Calculated properties

[DFT-HSE06] Al2BiAs in I-42d: computed band gap = 1.40 eV